Computed values

When LiAlS2 (lithium aluminum disulfide) in P-4m2, tetragonal is calculated with r²SCAN, the ε_elec from r2SCAN is 4.00.

We ran r²SCAN on N1 O2 Sc1 Si1 in C2/m, monoclinic and found that its ε_elec from r2SCAN is 4.29.

When Be1 Hg1 Se5 Zn3 in P1, triclinic is calculated with r²SCAN, the ε_elec from r2SCAN is 6.92.

When Ga1 In3 S4 in Pm, monoclinic is calculated with r²SCAN, the ε_elec from r2SCAN is 8.27.

We ran r²SCAN on Sn4 Te5 Zn1 in P3m1, trigonal and found that its ε_elec from r2SCAN is 23.45.

We ran r²SCAN on In2 P12 Zn15 in F222, orthorhombic and found that its ε_elec from r2SCAN is 11.65.

When Fe8Al18Si5 in R-3 is calculated with r²SCAN, the ε_elec from r2SCAN is 32.24.

When Cl4 Cs1 K1 Mg1 in Pnma, orthorhombic is calculated with r²SCAN, the ε_elec from r2SCAN is 2.08.